DFT results

The etch step CF4(g) → CF3 (on 1 O) + F (on 1 Hf) (CF4 breaking its C-F bond) on clean m-HfO₂(-111) (in-plane supercell area: 1.31 nm2) was studied in r2SCAN+rVV10, where its zero-point energy correction to the activation barrier, relative to the adsorbed state equals -0.05 eV, its zero-point contribution to the energy of the transition state above the separated reactants equals -0.03 eV, its ZPE correction to E_ads before reaction equals 0.02 eV and its difference in zero-point vibrational energy between the product and the separated reactants equals 0.03 eV.

Within r2SCAN+rVV10, the etch step (*Si)SiF3 + HF(g) → *SiH + SiF4(g) (HF breaking the last Si-Si back bond; once the site has reacted with 2 HF) on Si₀.₅Ge₀.₅(100)-(2×1) with one H per dimer atom (starting bonds around one Si of the site, in Å: r(Si–F) = 1.58, 1.59 and 1.59, r(Si–Si) = 2.33, lateral cell area 1.22 nm²) (remark: one random arrangement of the alloy) is found to have a zero-point energy correction to the activation barrier, relative to the adsorbed state of -0.12 eV, a zero-point contribution to the energy of the transition state above the separated reactants of -0.06 eV, a ZPE correction to E_ads before reaction of 0.06 eV and a reaction ZPE change, ΔZPE_rxn (separated products minus separated reactants) of 0.02 eV.

The etch step (*O)2SiF2 + COF2(g) → (*O)SiF3 + *OCOF (COF2 breaking the Si-O back bond; once the site has reacted with 1 HF) on amorphous SiO2 with 4.1 OH per nm² (at the Si that starts bonded to F at 1.57, F at 1.58, O at 1.59 and O at 1.61 Å, whose 1.61 Å bond breaks, 1.45 nm² cell) was studied in r2SCAN+rVV10 (remark: one patch of a glass that a learned potential made; one site of one small amorphous model; the surface is metastable, as it has a lower form), where its ΔZPE‡ (relative to the adsorbed state) equals -0.02 eV, its zero-point energy difference, transition state minus isolated reactants equals 0.01 eV, its ΔE_ZPE of adsorption into the pre-reaction state equals 0.03 eV and its zero-point energy difference, product minus isolated reactants equals 0.04 eV.

Within r2SCAN+rVV10, the etch step (*Si)2(*SiCl)Si• + C2F6(g) → (*Si)2(*SiCl)SiF + CF3(CF2)(g) (the dangling bond taking F from C2F6) on Si(100)-(2×1), with one Cl on each dimer atom (1.18 nm² cell) is found to have a zero-point energy correction to the activation barrier, relative to the adsorbed state of -0.07 eV, a zero-point contribution to the energy of the transition state above the separated reactants of -0.05 eV, a ZPE correction to E_ads before reaction of 0.01 eV and a reaction ZPE change, ΔZPE_rxn (separated products minus separated reactants) of -0.05 eV.

Within r2SCAN+rVV10, the reaction In(CH3)3(g) + NH2* → NH(In(CH3)2)* + CH4(g) (exchange with a surface group; the two bonds swap partners) at a surface Ga atom on H-terminated GaN(0001) apart from the reaction site (θ_H = 0.75 ML, neighbouring Ga site occupied by H, cell area 1.05 nm²) (remark: the saddle covers only a later part of the step; the surface rearranged as it relaxed) is found to have a zero-point correction to the activation barrier (from an intermediate) of -0.18 eV and a zero-point vibrational contribution to the energy of the activated complex, relative to the separated reactants of -0.09 eV.

The reaction Sn (second layer) + Si (top layer) → Sn (top layer) + Si (second layer) (direct exchange between the top two layers; the two bonded atoms swap places directly, with no adatom or vacancy to help) on Cl-covered Si(001)-2×1, strained by +3.0% in its plane (2.51 nm² cell) was studied in r2SCAN+rVV10, where its zero-point correction to the activation barrier equals -0.04 eV and its ZPE(final state) − ZPE(initial state) equals -0.01 eV.

Within r2SCAN+rVV10, the reaction SiMe3* → SiMe2* + Me* (further dissociation; following SiMe3(NMe2) → SiMe3* + NMe2*; the grafted Si is bonded to one Ir of the surface) on pristine Ir(111) surface (1.02 nm² simulation cell) is found to have a ZPE correction to E_a (initial state of the path as reference) of -0.02 eV and a ZPE(final state) − ZPE(initial state) of -0.05 eV.

The reaction H2 → H* + H* (dissociative adsorption) on bare a-InGaZnO₄ (computational cell spanning 1.16 nm^2) was studied in r2SCAN+rVV10 (remark: one patch of a glass that a learned potential made), where its zero-point correction to the barrier height measured from the adsorbed reactants equals 0.01 eV, its zero-point correction to E_TS − E(separated reactants) equals 0.10 eV and its change in zero-point energy upon adsorption, before any reaction equals 0.09 eV.

The reaction Sb (second layer) + Si (top layer) → Sb (top layer) + Si (second layer) (direct exchange between the top two layers; the two bonded atoms swap places directly, with no adatom or vacancy to help) on clean Si(001)-2×1, strained by +1.5% in its plane (2.44 nm² cell) was studied in r2SCAN+rVV10 (remark: a bare dimer is flat rather than buckled in some state; its electronic state is in doubt; on this stretched face a flat dimer may be lower), where its zero-point correction to the activation barrier equals -0.03 eV.

Within r2SCAN+rVV10, the reaction C (second layer) + Si (top layer) → C (top layer) + Si (second layer) (direct exchange between the top two layers; the two bonded atoms swap places directly, with no adatom or vacancy to help) on Si(001)-2x1:H (2.36 nm² simulation cell) (remark: a structure isn't fully relaxed; its electronic state is in doubt) is found to have a zero-point correction to the activation barrier of 0.00 eV.

The etch step *NbOF + *F → NbOF2(g) (the Nb is an adatom, and takes F from the terrace) on Nb(110) with 0.8 F/nm² on the terrace (in-plane supercell area: 1.23 nm2) was studied in r2SCAN+rVV10, where its zero-point correction to the activation barrier equals -0.02 eV.

The ligand transfer F* + Al(CH3)3 → CH3* + AlF(CH3)2, which hands CH3 to the added Zr atom (originally bonded to 6 F) on β-ZrF₄(100) with one added ZrF₄ unit (in-plane supercell area: 1.54 nm2) was studied in r2SCAN+rVV10, where its zero-point energy correction to the activation barrier, relative to the adsorbed state equals -0.03 eV, its zero-point contribution to the energy of the transition state above the separated reactants equals 0.02 eV and its ZPE correction to E_ads before reaction equals 0.06 eV.